optB88-vdW gives ordered MoS<sub>1.5</sub>Te<sub>0.5</sub> (space group Imm2) (remark: doubtful: the gap is so narrow that the bands may be inverted) a harmonic average of the effective mass of holes over crystal directions of 2.267 mₑ. DFT-PBEsol gives Ti<sub>2</sub>SiGeN<sub>4</sub>O<sub>2</sub> (space group P1) (-0.5% biaxial strain in the (001) plane) (remark: doubtful) a harmonic average of the effective mass of holes over crystal directions of 1.819 mₑ. DFT-PBEsol predicts that HgZnCd<sub>4</sub>Te<sub>6</sub> (space group Pm) (+2.25% uniaxial strain along [010], other dimensions held) (remark: doubtful: the gap is so narrow that the bands may be inverted) has a harmonic average of the effective mass of holes over crystal directions of 0.094 mₑ. r2SCAN+D3(BJ) gives PtZrS<sub>4</sub> (space group P2/m) (+1.5% biaxial strain in the (100) plane) a harmonic average of the effective mass of holes over crystal directions of 0.693 mₑ, an E<sub>strained</sub> − E<sub>unstrained</sub> of 4.084 meV per atom and a mean in-plane normal stress in the tension-positive convention of 2.152 GPa. PBEsol+U predicts that ordered Ge<sub>0.5</sub>Si<sub>0.5</sub>O<sub>2</sub> (space group F-43m) (remark: doubtful) has a harmonic average of the effective mass of holes over crystal directions of 1.711 mₑ. DFT-PBEsol predicts that Na3AgH4O4 (space group Cm) (-2.25% uniaxial strain along [010], other dimensions held) (remark: doubtful) has a harmonic average of the effective mass of holes over crystal directions of 2.551 mₑ. DFT-r2SCAN gives vacancy-ordered double perovskite PtCs<sub>2</sub>I<sub>6</sub> (+0.8% biaxial strain in the (111) plane) (remark: doubtful) a harmonic average of the effective mass of holes over crystal directions of 0.945 mₑ. DFT (LDA) predicts that wurtzite MgTe (space group P63mc) (+2% uniaxial strain along [1-100]) has a harmonic average of the effective mass of holes over crystal directions of 0.428 mₑ and a uniaxial stress σ (positive in tension) of 0.737 GPa. mBJ gives ordered AlP<sub>0.25</sub>As<sub>0.75</sub> (space group I-42m) a harmonic average of the effective mass of holes over crystal directions of 0.332 mₑ. PW91 gives BeCd3S2Se2 (space group P3m1) (+0.5% biaxial strain in the (11-20) plane) a harmonic average of the effective mass of holes over crystal directions of 0.369 mₑ. rVV10 predicts that MgGe2ZrO5 (space group P3m1) (-0.75% biaxial strain in the (0001) plane) has a harmonic average of the effective mass of holes over crystal directions of 4.617 mₑ, an E<sub>strained</sub> − E<sub>unstrained</sub> of 1.324 meV per atom and a mean in-plane normal stress in the tension-positive convention of -1.880 GPa. DFT-PBEsol gives delafossite CuScO2 (space group R-3m) (remark: doubtful) a harmonic average of the effective mass of holes over crystal directions of 0.901 mₑ. rev-vdW-DF2 gives HfGeO4 (space group I41/a) (-3% biaxial strain in the (001) plane) a harmonic average of the effective mass of holes over crystal directions of 1.423 mₑ. DFT-PBE gives Al<sub>2</sub>YInN<sub>4</sub> (space group P-42m) (+1% biaxial strain in the (110) plane) a harmonic average of the effective mass of holes over crystal directions of 1.432 mₑ, an E<sub>strained</sub> − E<sub>unstrained</sub> of 2.157 meV per atom and a mean in-plane normal stress in the tension-positive convention of 2.835 GPa. PBEsol+D3(BJ) gives Al2Se2ClBr (space group Pmm2) (remark: doubtful) a harmonic average of the effective mass of holes over crystal directions of 0.453 mₑ. DFT-PBE gives ZnNaCO<sub>3</sub>F (space group P-6m2) (at 2 GPa) (remark: doubtful) a harmonic average of the effective mass of holes over crystal directions of 2.381 mₑ.